Calculated properties

compound & case & method & remark & zinc-67 quadrupolar coupling C_Q [MHz] & quadrupole asymmetry parameter η \\
\hline
InGaZnO$_4$ in the amorphous state & Zn atom (bonded to 4 O; 1.80 Å from the defect) at an O vacancy (charge +2; the missing O was bonded to 2 Ga and 1 Zn; nearest metals Zn at 1.8 Å, Ga at 2.2 Å, Ga at 2.3 Å, Zn at 2.9 Å and Zn at 3.4 Å) & r²SCAN & such values missed their lab check; a learned potential made the glass & -16.9 & 0.69 \\